DFT results

Task: estimate the r2SCAN+rVV10 result for wz-AlN:Ca,Zr with 12.5% Ca and 12.5% Zr as percentages of all cation sites (stress-free, one quasi-random Al36Ca6Zr6N48 cell, single domain) (remark: this method missed its lab check).
Answer: piezoelectric constant d33 13.4 pm/V, piezoelectric constant d31 -5.2 pm/V, piezoelectric constant d15 -3.2 pm/V and piezoelectric constant d33,f of a clamped film (along c) 8.35 pm/V

Task: estimate the scalar-relativistic LDA result for an isolated Co⁰–As⁰ atom pair (lowest electronic state found, spin-unrestricted) (remark: unlike r2SCAN's).
Answer: net number of unpaired spins (0.4 Å apart) 0.00, net number of unpaired spins (0.45 Å apart) 0.00, net number of unpaired spins (1.2 Å apart) 0.00, net number of unpaired spins (1.6 Å apart) 0.00, net number of unpaired spins (1.8 Å apart) 0.00 and net number of unpaired spins (2 Å apart) 2

Task: estimate the transition-state theory on optB88-vdW//r2SCAN+rVV10 result for the reaction [I]* + Hf(NMe2)4 → NMe2* + [I]Hf(NMe2)3 (Hf(NMe2)4 = tetrakis(dimethylamido)hafnium) at a full inhibitor layer of iodoethane (bound by EtI → C2H5* + I*; 2.7 per nm²), less one molecule per cell, on bare Cu(111) (1.48 nm² cell, gas at 10 Pa) (remark: not checked against measurements; with estimated vibrations).
Answer: log10 of the net rate per site in s⁻¹, ignoring competing reactions (150 °C) -6.6, log10 of the net rate per site in s⁻¹, ignoring competing reactions (250 °C) -6.3 and log10 of the net rate per site in s⁻¹, ignoring competing reactions (350 °C) -6.1

Task: estimate the r2SCAN result for tetragonal Be12W [I4/mmm, No. 139] (r2SCAN structure).
Answer: ballistic conductance per area (across the (001) plane) 0.397 ×10¹⁵ S/m², ballistic conductance per area (across the (100) plane) 0.275 ×10¹⁵ S/m², ballistic conductance per area (across the (110) plane) 0.289 ×10¹⁵ S/m², ballistic conductance per area (across the (101) plane) 0.370 ×10¹⁵ S/m² and ballistic conductance per area (across the (111) plane) 0.354 ×10¹⁵ S/m²

Task: estimate the a collision-limit estimate on ωB97M(2)//PBE0-D3(BJ) result for the gas-phase reaction Mg(iPr)Cl → MgCl + iPr (remark: not checked against measurements).
Answer: log10 of an upper bound on the high-pressure rate constant in s⁻¹ (200 °C) -4.7, log10 of an upper bound on the high-pressure rate constant in s⁻¹ (300 °C) -0.7 and log10 of an upper bound on the high-pressure rate constant in s⁻¹ (400 °C) 2.1

Task: estimate the PBE0-D3(BJ)//ωB97X-D3(BJ) result for the gas-phase dissociative electron attachment e⁻ + Mg(NH2)(OtBu) → Mg(OtBu) + NH2⁻ (remark: not checked against measurements).
Answer: thermochemical threshold energy at 0 K 2.79 eV

Q: What does r2SCAN+rVV10 give for the reaction O-Hf(NEtMe)2(OH)* + H2O → O-Hf(NEtMe)(OH)2* + HNEtMe (co-reactant's ligand exchange; following O-H* + Hf(NEtMe)4 → O-Hf(NEtMe)3* + HNEtMe and then O-Hf(NEtMe)3* + H2O → O-Hf(NEtMe)2(OH)* + HNEtMe; the grafted Hf is bonded to one O and one OH of the surface) on α-cristobalite SiO2(101) with 4.9 single silanols per nm² (1.63 nm² cell)?
A: The zero-point correction to the activation barrier (from the adsorbed state) is -0.08 eV, the zero-point correction to the transition-state energy (relative to the separated reactants) is 0.03 eV, the zero-point correction to the adsorption energy before reaction is 0.11 eV and the zero-point correction to the reaction energy (from the separated reactants to the separated products) is 0.07 eV.

Q: What does r2SCAN give for an In atom (bonded to 4 O and 1 H; to 5 O without the defect; 1.35 Å from the defect) at an O vacancy holding one H (charge -1; as H on metal; the missing O was bonded to 2 In, 1 Ga and 1 Zn; nearest metals In at 1.3 Å, In at 2.1 Å, Ga at 2.3 Å, Zn at 2.7 Å and Ga at 3.4 Å) in a-InGaZnO4 (cooling rate 3 K/ps) (remark: not checked against measurements; a learned potential made the glass; metals trap two of the electrons, and in HSE06 such forms are almost never as stable as charge +1; without the cell's charged background, about 0.2 eV higher per unit of positive charge; with the core hole its sign may differ)?
A: The initial-state In 1s binding-energy shift (relative to its element's mean in the defect-free film) is 0.18 eV and the initial-state In 1s binding-energy shift (relative to the same atom without the defect) is 0.18 eV.

Q: What does r2SCAN+rVV10//rev-vdW-DF2 give for Rh(CH2CHCHCH2)Cp adsorbed on Rh(111) (remark: the same calculation in rev-vdW-DF2 missed its lab check on binding energies; some starts fell apart, so it may be short-lived; the slab's lower magnetic state isn't used)?
A: The harmonic free energy of adsorption at 10 Pa (200 °C) is -1.98 eV, the harmonic free energy of adsorption at 10 Pa (300 °C) is -1.71 eV and the harmonic free energy of adsorption at 10 Pa (400 °C) is -1.43 eV.

Task: estimate the HSE06 result for polar orthorhombic (Pca21) Hf0.5Zr0.5O2 with Lu on 12.5% of the cation sites and Nb on 12.5% of the cation sites (stress-free, one quasi-random Hf12Zr12Lu4Nb4O64 cell) (remark: not checked against measurements).
Answer: Hill bulk modulus 182 GPa and Hill shear modulus 103 GPa

Q: What does LDA give for wz-AlN:Li,P with 16.7% Li and 16.7% P as percentages of all cation sites (stress-free, one quasi-random Al32Li8P8N48 cell) (remark: the gap is narrow, which makes responses unsure)?
A: The longitudinal sound speed along c at open circuit is 9.22 km/s.

Task: estimate the r2SCAN result for Pt on Si's site in diamond cubic Si [Fd-3m] (net spin 0 μB at charge +2 and 1 μB at charge +1) (remark: one charge would lose its carrier to a band).
Answer: mass-weighted displacement ΔQ between the charge states (+2/+1) 1.89 amu^½ Å and largest displacement of an atom between the charge states (+2/+1) 0.10 Å

Q: What does ωB97M-V/SMD//B3LYP-D4 give for the reaction of GeH3-OH with HCl in water that breaks the Ge-O bond (3 further explicit waters, etchant at 1 mol/L, its parts already together, associative path) (remark: this method missed its lab check; the change with temperature is unreliable)?
A: The Gibbs energy barrier at 80 °C (largest rise from the reactants or any minimum reached first) is 34.5 kJ/mol and the log10 of the Eyring rate per bond in s⁻¹ (80 °C, 1 mol/L of preassociated etchant) is 7.8.

Task: estimate the r2SCAN+rVV10 result for a free-standing (100) film of 4 cation layers cut from body-centred tetragonal (P42/mnm) ZnO (indexed on a 5.5 × 5.5 × 3.3 Å cell, bare) (remark: not checked against measurements).
Answer: effective coordination number in cation layer 1 (counted from the surface, mean of both faces) 3.4 and effective coordination number in cation layer 2 (counted from the surface, mean of both faces) 3.9

Q: What does RPBE give for W substituting for Al at the Σ3 (112)[1-10] symmetric tilt grain boundary in CsCl-type NiAl (one solute atom per 0.80 nm²) (remark: not checked against measurements)?
A: The Rice-Wang change in the work of separation per solute atom (negative if embrittling) (solute at its most stable site on either fracture surface) is -0.22 eV.

Task: estimate the PBEsol result for cubic nickel [Fm-3m, No. 225] (in tension along [110], other stresses relaxed) (remark: not checked against measurements).
Answer: engineering tensile strain at the peak stress 8.5 %

Q: What does HSE06 ΔSCF on r2SCAN+rVV10 geometries give for a surface O atom (bonded to Al, and to Si of the adsorbate; 0.1 Å below the adsorbate-free surface's top heavy atom) beside the adsorbed product of the step O-H* + SiMe3(NMe2) → O-SiMe3* + HNMe2 on am-Al2O3 with a surface OH concentration of 7.2 per nm² (coverage 0.90 per nm²) (remark: its lab check passed, but had no case like this; one small patch, and a learned potential made the glass; the surface is metastable, as it has a lower form; the product may have lower forms)?
A: The core-level O 1s binding energy (from the vacuum level of the adsorbate-free surface, calibrated to one measured line) is 535.36 eV and the core-level O 1s binding-energy shift (relative to the substrate's own line) is -0.63 eV.

Task: estimate the r2SCAN result for the Σ9 (111)/(-1-15)[1-10] asymmetric tilt grain boundary in rock-salt TiC (remark: not checked against measurements).
Answer: work of separation 3.81 J/m²

Task: estimate the HSE06 on r2SCAN geometries result for an O atom (neighbours Ga at 1.81 Å (which has 4 O), Ga at 1.84 Å (3 O), Zn at 2.03 Å (5 O); 3.06 Å from the defect) at an O vacancy holding one H (charge 0; as H on metal; the missing O was bonded to 2 Ga and 1 Zn; nearest metals Ga at 1.8 Å, Ga at 2.0 Å, Zn at 2.4 Å, Ga at 3.6 Å and Ga at 3.7 Å) in amorphous Ga-Zn oxide (Ga:Zn = 1:1) (remark: a learned potential made the glass; this form is never the stable one in HSE06).
Answer: net s spin on the atom (in its PAW sphere) 0.005 electrons and net p spin on the atom (in its PAW sphere) 0.052 electrons

Q: What does r2SCAN+rVV10 give for an I atom (bonded to 2 Zr of the surface) of reacted SiH2I2 (split into SiH2 (on O and Zr), I (on Zr) and I (with no bond to the surface)) on hydroxyl-covered monoclinic ZrO2(-111) with a bridging OH density of 4.5 × 10¹⁴ cm⁻² (coverage 0.75 per nm²) (remark: other products may be lower)?
A: The shortest bond length I-Zr (to the surface) is 3.17 Å, the longest bond length I-Zr (to the surface) is 3.20 Å and the height above the adsorbate-free surface's top heavy atom is 1.0 Å.

Q: What does r2SCAN+rVV10 give for polar orthorhombic (Pca21) ZrO2 with Y on 6.25% of the cation sites and compensating vacancies on 1.56% of the O sites ((111) film at -1% biaxial strain, one quasi-random Zr30Y2O63 cell, single domain, axis 1 the long one and 3 along the polarization as counted from fluorite) (remark: not checked against measurements)?
A: The elastic constant C44 is 83 GPa, the elastic constant C55 is 82 GPa and the elastic constant C66 is 116 GPa.

Task: estimate the PBEsol result for an anatase cell of 8 TiO2 units in which strontium replaces 1 of the titanium atoms and 1 oxygen atom is missing (lowest arrangement found, stress-free, space group P1, the ideal anatase cell's axes a ≤ b, single domain at 0 K and fixed strain) (remark: the same calculation in r2SCAN+rVV10 missed its lab check; the anatase cell is probably only metastable; the anatase cell is partly reconstructed).
Answer: permittivity between fields of ±1 MV/cm (along a) 30.0, polarization induced by 1 MV/cm (along a, in the stiffer sense) 2.50 μC/cm², energy density stored at 1 MV/cm (along a, in the stiffer sense) 1.24 J/cm³, polarization induced by 1 MV/cm (along a, in the softer sense) 2.64 μC/cm² and energy density stored at 1 MV/cm (along a, in the softer sense) 1.33 J/cm³

Q: What does LAK on r2SCAN geometries give for an In atom (bonded to 6 O; 3.76 Å from the defect) at an O vacancy (charge 0; the missing O was bonded to 3 In; nearest metals In at 1.7 Å, In at 2.0 Å, In at 2.1 Å, In at 3.7 Å and In at 3.7 Å) in amorphous In-Ga oxide (In:Ga = 3:1) (remark: such values missed their lab check, which had only other elements; a learned potential made the glass; the structure isn't a minimum in HSE06; it may ionize in a larger cell)?
A: The quadrupole coupling C_Q of ¹¹⁵In is 174 MHz.

Task: estimate the ωB97M-V//ωB97X-D3(BJ) result for a ligand-transfer intermediate in the gas-phase reaction Al(CH3)2Cl + AlH3 → AlH(CH3)2 + AlH2Cl (singlet, with both the old and the new bonds) (remark: not checked against measurements).
Answer: enthalpy at 298 K relative to the separated reactants -128.9 kJ/mol